DFT results

Within HSE06, rhombohedral Ge4MgSSe4 (R3m) is found to have a formation energy from the elements of -0.40 eV per atom.

In5Ga3Sb8 (I-4m2) was studied in r²SCAN, where its formation energy from the elements equals -0.21 eV per atom.

Within r²SCAN, TaNbAsP (Pc) is found to have a formation energy from the elements of -0.88 eV per atom.

rhombohedral Lu4Ba3O9 (R-3) was studied in PBEsol, where its formation energy from the elements equals -3.27 eV per atom.